| Crystal | Symmetry | Functional | Electronic mean free path ℓ at T = 300 K from r²SCAN, with any spin–orbit coupling correction included [nm] | Phonon contribution to the electrical resistivity at 300 K at the r2SCAN level, with any spin-orbit coupling (SOC) correction included [μΩ cm] |
|---|---|---|---|---|
| InTcZr2 | P4/mmm | phonons alone in r2SCAN, at 300 K | 12.2 | 31.85 |
| Al2Zn2La | I4/mmm | phonons alone in r2SCAN, at 300 K | 13.4 | 13.80 |